Calculated properties

[r2SCAN+rVV10] zinc blende GaN with As on 8.33% of the anion sites, stress-free, Ga48N44As4 cell: volume per cation site = 24.04 Å³
[r2SCAN+rVV10] wurtzite Al0.67Sc0.33N with Si on 8.33% of the cation sites and C on 8.33% of the anion sites, stress-free, one quasi-random Al28Sc16Si4C4N44 cell: volume per cation site = 22.92 Å³, c/a ratio = 1.516, mean internal parameter u = 0.3986
[r2SCAN+rVV10] indium-doped wurtzite AlN (8.33% of cation sites) with dopants filling consecutive basal planes in turn, Al44In4N48 periodic cell, no epitaxial constraint, relaxed lattice: volume per cation site = 21.50 Å³, c/a ratio = 1.608, mean internal parameter u = 0.3803
[r2SCAN+rVV10] (Lu, Ta)-codoped t-HfO2 (P42/nmc) with dopants on 12.5% and 12.5% of cation sites, respectively, relaxed lattice parameters and positions (zero stress), one Hf24Lu4Ta4O64 SQS, no configurational averaging: volume per cation site = 33.22 Å³
[r2SCAN+rVV10] antipolar Pbca phase of HfO2 with 12.5% Si substitution on the cation sublattice, relaxed lattice parameters and positions (zero stress), one Hf28Si4O64 SQS, no configurational averaging: volume per cation site = 32.25 Å³
[r2SCAN+rVV10] zinc-blende-type Al0.75Sc0.25N alloyed with Gd at a cation fraction of 12.5%, relaxed lattice parameters and positions (zero stress), one Al30Sc12Gd6N48 SQS, no configurational averaging: volume per cation site = 24.37 Å³
[r2SCAN+rVV10] (Ga, Ta)-codoped t-Hf0.5Zr0.5O2 (P42/nmc) with dopants on 3.12% and 3.12% of cation sites, respectively, relaxed lattice parameters and positions (zero stress), one Hf15Zr15GaTaO64 SQS, no configurational averaging: volume per cation site = 33.25 Å³
[r2SCAN+rVV10] wurtzite Al0.83Sc0.17N with Lu on 8.33% of the cation sites, stress-free, one quasi-random Al36Sc8Lu4N48 cell, lowest unconstrained path found for polarization reversal in 48 formula units: volume per cation site (at the transition state) = 23.02 Å³, c/a ratio (at the transition state) = 1.542, computed band gap (at the transition state) = 3.38 eV
[r2SCAN+rVV10] rocksalt-structured AlN with 12.5% of its cation sites taken by Zn and 4.17% by Mo, relaxed lattice parameters and positions (zero stress), one Al40Zn6Mo2N48 SQS, no configurational averaging: volume per cation site = 17.13 Å³
[r2SCAN+rVV10] polar orthorhombic (Pca21) Hf0.5Zr0.5O2 with Ce on 6.25% of the cation sites, in-plane lattice fixed to the polar phase's (001) plane at -3% biaxial strain, most stable orientation of this phase, one Hf15Zr15Ce2O64 special quasirandom structure: volume per cation site = 33.47 Å³, mean in-plane stress (positive if tensile) = -5.1 GPa
[r2SCAN+rVV10] wurtzite-phase Ga0.75Sc0.25N in which 4.17% vacancies on the cation sublattice are compensated by 4.17% vacancies on the nitrogen sublattice, relaxed lattice parameters and positions (zero stress), one Ga34Sc12N46 SQS, no configurational averaging: volume per cation site = 23.72 Å³, c/a ratio = 1.610, mean internal parameter u = 0.3775
[r2SCAN+rVV10] polar orthorhombic (Pca21) HfO2 with Ce on 6.25% of the cation sites, (001) film biaxially strained by -1%, one Hf30Ce2O64 SQS, P reversal in 32 f.u., lowest path found, path unconstrained: volume per cation site (at the transition state) = 33.22 Å³, computed band gap (at the transition state) = 2.48 eV
[r2SCAN+rVV10] polar orthorhombic (Pca21) ZrO2 with Sc on 6.25% of the cation sites and compensating vacancies on 1.56% of the O sites, (001) film at -1% biaxial strain, one quasi-random Zr30Sc2O63 cell, uniform polarization reversal through the tetragonal structure: volume per cation site (at the transition state) = 33.42 Å³, computed band gap (at the transition state) = 4.24 eV
[r2SCAN+rVV10] nonpolar orthorhombic Pbcn polymorph of HfO2 at an Fe cation fraction of 18.8% and a compensating O-vacancy site fraction of 4.69%, relaxed lattice parameters and positions (zero stress), one Hf26Fe6O61 SQS, no configurational averaging: volume per cation site = 35.73 Å³, net spin moment of the cell (from a start with parallel spins) = 30 μB
[r2SCAN+rVV10] monoclinic (P21/c) Hf0.5Zr0.5O2 with Si on 6.25% of the cation sites, clamped to the polar phase's (111) plane at -3% biaxial strain, in its own lowest orientation, one quasi-random Hf15Zr15Si2O64 cell (remark: the monoclinic phase is strongly distorted): volume per cation site = 33.89 Å³, mean in-plane stress (positive if tensile) = -4.1 GPa
[r2SCAN+rVV10] wurtzite AlN doped with O (6.25% of anion sites), charge-compensated by cation vacancies (2.08% of cation sites), (0001)-oriented film, 0% biaxial strain, Al47N45O3 supercell: volume per cation site = 20.70 Å³, c/a ratio = 1.599, mean internal parameter u = 0.3824, mean in-plane stress (positive if tensile) = 0.0 GPa
[r2SCAN+rVV10] orthorhombic antipolar HfO2 (space group No. 61, Pbca) containing iron on 12.5% of its cation sites and charge-balancing oxygen vacancies on 3.12% of its O sites, relaxed lattice parameters and positions (zero stress), one Hf28Fe4O62 SQS, no configurational averaging (remark: an electronic state is unsure): volume per cation site = 32.55 Å³, net spin moment of the cell (from a start with parallel spins) = 20 μB
[r2SCAN+rVV10] polar orthorhombic (Pca21) ZrO2, (111) film at -3% biaxial strain, uniform polarization reversal through the tetragonal structure (remark: the tetragonal structure is distorted): volume per cation site (at the transition state) = 33.30 Å³, computed band gap (at the transition state) = 4.56 eV
[r2SCAN+rVV10] zb-AlN:Mg,Hf with Mg on 8.33% and Hf on 8.33% of cation sites, relaxed lattice parameters and positions (zero stress), one Al40Mg4Hf4N48 SQS, no configurational averaging: volume per cation site = 21.86 Å³
[r2SCAN+rVV10] wurtzite Al0.67Sc0.33N doped with Ti (6.25% of cation sites), charge-compensated by cation vacancies (2.08% of cation sites), zero external stress, single Al28Sc16Ti3N48 SQS cell, concerted ferroelectric switching via layered hexagonal geometry: volume per cation site (at the transition state) = 22.27 Å³, c/a ratio (at the transition state) = 1.294, computed band gap (at the transition state) = 1.77 eV
[r2SCAN+rVV10] wurtzite Al0.75Sc0.25N with Zn on 8.33% of the cation sites and Ti on 8.33% of the cation sites, stress-free, one quasi-random Al28Sc12Ti4Zn4N48 cell: volume per cation site = 22.97 Å³, c/a ratio = 1.537, mean internal parameter u = 0.3936
[r2SCAN+rVV10] wurtzite AlN with In on 16.7% of the cation sites, (0001) film at 0% biaxial strain, one quasi-random Al40In8N48 cell: volume per cation site = 22.22 Å³, c/a ratio = 1.608, mean internal parameter u = 0.3806, mean in-plane stress (positive if tensile) = 0.0 GPa
[r2SCAN+rVV10] polar orthorhombic (Pca21) ZrO2 with Al on 6.25% of the cation sites and compensating vacancies on 1.56% of the O sites, (001) film at +2% biaxial strain, one quasi-random Zr30Al2O63 cell, lowest unconstrained path found for polarization reversal in 32 formula units (remark: the polar phase is strongly distorted): volume per cation site (at the transition state) = 34.66 Å³, computed band gap (at the transition state) = 4.10 eV
[r2SCAN+rVV10] antipolar orthorhombic (Pbca) ZrO2 with Y on 12.5% of the cation sites and compensating vacancies on 3.12% of the O sites, with the dopants filling adjacent cation planes in turn, normal to the polar phase's b axis, Zr28Y4O62 periodic cell, no epitaxial constraint, relaxed lattice: volume per cation site = 34.29 Å³
[r2SCAN+rVV10] polar orthorhombic (Pca21) HfO2 with In on 3.12% of the cation sites and Ta on 3.12% of the cation sites, stress-free, one quasi-random Hf30InTaO64 cell: volume per cation site = 33.10 Å³, mean polar displacement of the anions from their fluorite sites = 0.285 Å
[r2SCAN+rVV10] wurtzite-structure GaN with 25% of its cation sites occupied by Sc, (0001) film biaxially strained by -1%, one Ga36Sc12N48 SQS, P reversal in 48 f.u., lowest path found, path unconstrained: volume per cation site (at the transition state) = 24.15 Å³, c/a ratio (at the transition state) = 1.649, computed band gap (at the transition state) = 2.63 eV
[r2SCAN+rVV10] wurtzite-structure AlN with 25% of its cation sites occupied by Sc, no applied stress, one quasirandom Al36Sc12N48 supercell, lowest-energy route found for polarity inversion of 48 f.u., path unconstrained: volume per cation site (at the transition state) = 22.67 Å³, c/a ratio (at the transition state) = 1.539, computed band gap (at the transition state) = 3.22 eV
[r2SCAN+rVV10] polar orthorhombic (Pca21) Hf0.5Zr0.5O2 with Mg on 3.12% of the cation sites and compensating vacancies on 1.56% of the O sites, (001) film at +2% biaxial strain, one quasi-random Zr16Hf15MgO63 cell, uniform polarization reversal with oxygen crossing the cation planes, through Pbcm: volume per cation site (at the transition state) = 33.42 Å³, computed band gap (at the transition state) = 3.64 eV
[r2SCAN+rVV10] wurtzite Al0.67Sc0.33N carrying Ca on the cation sublattice at 4.17% site occupancy and O on the anion sublattice at 4.17% site occupancy, zero external stress, single Al30Sc16Ca2N46O2 SQS cell, concerted ferroelectric switching via layered hexagonal geometry: volume per cation site (at the transition state) = 22.40 Å³, c/a ratio (at the transition state) = 1.278, computed band gap (at the transition state) = 2.02 eV
[r2SCAN+rVV10] Y,Ta-codoped polar orthorhombic Hf0.5Zr0.5O2 (Pca2₁) with 6.25% Y and 6.25% Ta on the cation sites, cell relaxed to zero stress, single Hf14Zr14Y2Ta2O64 SQS, all units switched together via the tetragonal structure: volume per cation site (at the transition state) = 33.79 Å³, computed band gap (at the transition state) = 4.32 eV
[r2SCAN+rVV10] tetragonal (P42/nmc) Hf0.75Zr0.25O2 with Ga on 6.25% of the cation sites and compensating vacancies on 1.56% of the O sites, stress-free, one quasi-random Hf23Zr7Ga2O63 cell (remark: the tetragonal cell is distorted, and is tetragonal only on average): volume per cation site = 33.08 Å³
[r2SCAN+rVV10] Pca2₁ ZrO2 with 3.12% Mg on cation sites, compensated by vacancies on 1.56% of O sites, (001) thin film, in-plane biaxial strain +2%, one Zr31MgO63 quasirandom supercell, homogeneous ferroelectric switching with the path passing through the tetragonal polymorph (remark: the band's highest image may be no saddle; the tetragonal structure is no minimum here, so the path may pass by others): volume per cation site (at the transition state) = 34.86 Å³, computed band gap (at the transition state) = 4.36 eV